DFT results

DFT (r2SCAN) predicts that pyrite-type AuSb₂ has a density of electronic states g(E) within roughly 0.4 eV on either side of the Fermi level of 0.405 states/eV per atom.

r2SCAN+D4 gives NaHS (110) [P2₁/m, No. 11] (8.7 Å thick film) a calculated energy band gap of 3.93 eV.